First-principles data

* hexagonal Al₃BaGa₂Sr₂ (P6₃/mmc), substitutional mercury impurity at the gallium site, 1 in 8: HSE DOS within ~0.4 eV of EF 0.330 states/eV per atom
* monoclinic ordered WTe₀.₇₅S₁.₂₅ (Pm): HSE06+D3(BJ) average volume per atom 19.8 A^3/atom